| formula | symmetry | theory | result |
|---|---|---|---|
| LiAmS2 | No. 166 | DFT-r2SCAN | Am spin moment magnitude (with SOC) 5.66 μB; net spin magnetisation including spin-orbit coupling 5.84 μB per formula unit |
| AgBi2F12 | No. 2 | r2SCAN+rVV10 | Ag spin moment magnitude (with SOC) 0.59 μB |
| Ac2CuO4 | No. 139 | DFT-r2SCAN | Cu spin moment magnitude (with SOC) 0.50 μB |
| K3CeAc2S6 | No. 12 | r2SCAN+rVV10 | Ce spin moment magnitude (with SOC) 0.99 μB; net spin magnetisation including spin-orbit coupling 0.99 μB per formula unit |
| K2CaPaSe4 | P2/m | r2SCAN+rVV10 | Pa spin moment magnitude (with SOC) 0.89 μB |
| VPt12In3 | No. 123 | DFT-r2SCAN | V spin moment magnitude (with SOC) 1.27 μB; net spin magnetisation including spin-orbit coupling 0.86 μB per formula unit |
| CuRuTaO6 | No. 7 | r2SCAN+U | Cu spin moment magnitude (with SOC) 0.74 μB; Ru spin moment magnitude (with SOC) 1.44 μB |
| Sr2Pb2CuFeO6 | No. 30 | r2SCAN+U | Fe spin moment magnitude (with SOC) 3.86 μB |
| ZnPtRh2O6 | No. 65 | DFT-r2SCAN | Rh spin moment magnitude (with SOC) 0.29 μB; net spin magnetisation including spin-orbit coupling 1.42 μB per formula unit |
| V3OI7 | P3m1 | r2SCAN+U+rVV10 | V spin moment magnitude (with SOC) 1.66 μB; net spin magnetisation including spin-orbit coupling 6.04 μB per formula unit |
| double perovskite Ba2YReO6 | - | DFT-r2SCAN | Re spin moment magnitude (with SOC) 0.89 μB; net spin magnetisation including spin-orbit coupling 1.94 μB per formula unit |
| W9CoAl3C3 | No. 194 | DFT-r2SCAN | Co spin moment magnitude (with SOC) 1.10 μB |
| KAuNpS3 | No. 63 | r2SCAN+rVV10 | Np spin moment magnitude (with SOC) 2.84 μB |
| ScAm3O6 | No. 148 | DFT-r2SCAN | Am spin moment magnitude (with SOC) 5.20 μB; net spin magnetisation including spin-orbit coupling 17.49 μB per formula unit |
| Hf3Co | No. 63 | DFT-r2SCAN | Co spin moment magnitude (with SOC) 0.86 μB |
| TlCeHgSe3 | No. 63 | r2SCAN+rVV10 | Ce spin moment magnitude (with SOC) 1.01 μB |